Computed values

## pristine m-ZrO2(001), ordered monolayer of the alcohol C18H38O (R-OH → RO* + H*, R = octadecyl, H* on a surface anion)
r²SCAN+rVV10 on rev-vdW-DF2 geometries results
remark: not checked against measurements; the surface may rebuild to a lower form; a small difference, which magnifies errors
reaction energy per additional molecule as coverage goes from 2.48 to 3.73 nm⁻² (negative if favourable): -3.6 eV

## clean Pt(111) single-crystal surface, ordered monolayer of the phosphonic acid C11H25O4P (R-PO(OH)2 → RPO3H* + ½ H2, R = 11-hydroxyundecyl)
r²SCAN+rVV10 on rev-vdW-DF2 geometries results
remark: not checked against measurements; a small difference, which magnifies errors; at one density or more, includes a rearrangement of the surface
reaction energy per additional molecule as coverage goes from 4.28 to 5.00 nm⁻² (negative if favourable): -2.4 eV